Calculated properties

monoclinic HfO₂ in P2₁/c, No. 14, Cuᵢ-Al_{Hf} complex, charge -1, spin 1/2, about C1 symmetry, nucleus: Hf with 7 O at 2.07 to 2.26 Å and 1 Cu at 2.71 Å, 2.71 Å from the atom with the most spin by DD-PBE0 on HSE06 geometries (remark: hardly checked against measurements for such a metal; this charge is never the stable one; the orbital term is left out, and may be large; the isotropic part lacks core polarization) → ¹⁷⁷Hf isotropic hyperfine parameter a_iso 2.37 MHz, dipolar ¹⁷⁷Hf hyperfine coupling constant T (A∥ = a_iso + 2T) 4.50 MHz